Computed values

DFT-r2SCAN run on Y4Rh7Ga6 (Im-3m, #229) (remark: metallic, and in good metals electrons carry most of the heat) finished: bulk/shear modulus ratio = 2.29, longitudinal sound velocity vL = 4.91 km s⁻¹, shear sound velocity = 2.58 km s⁻¹, average speed of sound = 2.88 km s⁻¹, T_Debye = 332 K, minimum phonon thermal conductivity = 0.84 W m-1 K-1
r2SCAN+rVV10 run on YbAgBi (P63mc, #186) finished: CIELAB lightness L* = 72, redness (a*) = 1, colour coordinate b* = -11, colour coordinate C* (CIELAB) = 11